First-principles data

Q: What does DFT-r2SCAN give for CaZn3F8 (space group #8)?
A: The mean Bader charge (Ca) is 1.71 e, the mean Bader charge (Zn) is 1.52 e and the mean Bader charge (F) is -0.79 e.